Computed values

With MS-B86bl, we obtain for Al$_{5}$PBi$_{2}$Sb$_{2}$ in R3m (remark: doubtful: the gap is so narrow that the bands may be inverted) an effective mass of electrons of 0.10 mₑ.
With DFT-HSE06, we obtain for Na$_{2}$CuPS$_{4}$ in I$\bar{4}$ (remark: doubtful) an effective mass of electrons of 0.32 mₑ.
Calculations on PbZn$_{4}$Te$_{2}$Se$_{3}$ in Cm with DFT-r2SCAN yield an effective mass of electrons of 0.82 mₑ.
With DFT-PBEsol, we obtain for ordered CsSr$_{0.5}$Ca$_{0.5}$IBr$_{2}$ in I4/mmm an effective mass of electrons of 0.32 mₑ.
With WC, we obtain for Al3P2As in Imm2 (remark: doubtful) an effective mass of electrons of 0.32 mₑ.
Calculations on NaGaSi in P6$_{3}$/mmc with DFT-r2SCAN yield an effective mass of electrons of 0.41 mₑ.
With r2SCAN+rVV10, we obtain for Ba$_{3}$ZrSnPbO$_{9}$ in P3m1 an effective mass of electrons of 0.33 mₑ.
Calculations on SrCa$_{5}$S$_{6}$ in C2/m with HSE12+SOC (remark: doubtful) yield an effective mass of electrons of 0.40 mₑ.
Calculations on Zn2ZrO4 in Imma with DFT-r2SCAN yield an effective mass of electrons of 0.36 mₑ.
With mTASK, we obtain for LiHfIrGe in F-43m an effective mass of electrons of 0.45 mₑ.
Calculations on Ca$_{3}$PBr$_{3}$ in Pm$\bar{3}$m with r2SCAN+D3(BJ)-ATM yield an effective mass of electrons of 0.42 mₑ.
With DFT-r2SCAN, we obtain for ordered Mg$_{0.5}$Hg$_{0.5}$Te in I$\bar{4}$2d an effective mass of electrons of 0.12 mₑ.